Computed values

Crystal  Symmetry  System  Theory  γ_surf [J m⁻²]
BaAl2O(BO3)2  R32  (01-12) surface, ending in B over O  DFT (r2SCAN)  1.4
Nb2RuB2(001) slab  P4/mnc  top layer a half layer of Nb, then Ru  DFT (r2SCAN)  3.7
ScGeO(001) slab  P4/nmm  top layer a half layer of Ge, then Sc  DFT (r2SCAN)  1.1
As2Se2S  R-3m  (0001) surface, ending in Se over As  r2SCAN+rVV10  0.2
NdCuIn(10-10) slab  P-62m  top layer a half layer of NdCuIn, then In  DFT (r2SCAN)  1.2
Ag3Sn(111) slab  Fm-3m  top layer a half layer of Sn, then Ag  DFT (r2SCAN)  0.8
BiInO2(10-10) slab  P6_3/mmc  top layer BiO2, then 2 In  DFT (r2SCAN)  0.7
C14H16Ag2F6N6O8S2  C2/m  (20-1) surface, ending in F over C, 2 F, 2 O, S, 2 H, OH, O, H, 2 H, CH2 and 3 C  r2SCAN+rVV10  0.2
ZrCrSi  Pnma  (100) surface, ending in Zr over Cr  DFT (r2SCAN)  2.5
AuCu3-type YbSn3(100) slab  -  top layer a half layer of Sn, then YbSn  DFT (r2SCAN)  0.7
TaVB3(010) slab  Cmcm  top layer V, then B  DFT (r2SCAN)  3.4
Hf2Pd(103) slab  I4/mmm  top layer Hf2Pd, then Hf2Pd  DFT (r2SCAN)  1.8
ZrNi2Al5(101) slab  I4/mmm  top layer a half layer of Al, then Al and Ni  DFT (r2SCAN)  1.8
SrAg2(011) slab  Imma  top layer Ag, then SrAg  DFT (r2SCAN)  0.7
SmAg2Si2(112) slab  I4/mmm  top layer Si, then SmAg2  DFT (r2SCAN)  1.2
Ag7ZnF12  R-3  (10-11) surface, ending in half a plane of Ag over F  DFT (r2SCAN)  0.2